CrWN₂ (Cm, #8), -2.25% biaxial strain in (001), no Poisson relaxation by CHGNet 0.3.0 (machine-learned potential) -> E_strained − E_unstrained 18.86 meV/atom, avg. in-plane stress (+ = tension) -15.12 GPa
Mg₂AgAu₃Zn₁₀ (Cm, #8) by DFT (PBEsol) -> mean atomic volume 15.7 A^3/atom
CrWB₈ (Pmn2₁, #31), pressure: 12 GPa by r2SCAN-L -> average DOS within approximately ±0.4 eV of the Fermi level 0.113 states/eV per atom
TiW₂Al₅ (P4/mmm, #123) by DFT (PBEsol) -> average DOS within approximately ±0.2 eV of the Fermi level 0.612 states/eV per atom
TaCuTe5 (Cmcm) by rVV10 -> G_VRH 10.50 GPa, aggregate Young's modulus Y (VRH) 28.19 GPa, Hill-averaged Poisson ratio 0.343
Sc₂SeTe₂ (R3m, #160) by hybrid DFT (HSE06) -> theoretical smallest direct gap 1.877 eV
Sr₂PI (R3̄m, #166) by DFT (r2SCAN) (remark: doubtful) -> harmonic mean of the directional hole effective masses 0.854 m0
MnNi₅Fe₂ (I4/mmm, #139) by rev-vdW-DF2+SOC -> total magnetic moment per atom 1.40 μ_B/atom